First-principles data

Ta3WN4 [P-6m2] by PET-MAD-S 1.6 (machine-learned potential) => elastic stiffness coefficient c<sub>44</sub> 168.6 GPa, ν<sub>VRH</sub> 0.224, speed of sound (longitudinal, polycrystalline) 5.845 km/s, aggregate shear-wave velocity V<sub>S</sub> 3.487 km/s, elastic Debye temperature θ<sub>D</sub> 523.3 K
BeCd<sub>4</sub>Se<sub>5</sub> [I-4, tetragonal], external pressure of 2 GPa by DFT-PBEsol => lowest optical phonon frequency at Γ (imaginary shown as negative) 48.76 1/cm
Ta2ZrC3 [P4/nmm] by DFT (r2SCAN) => N(E) within ~0.4 eV of E<sub>F</sub> 0.268 states/eV per atom
AgCuHgPbSe<sub>4</sub> [I-4, tetragonal] by DFT (r2SCAN) => formation energy -0.25 eV per atom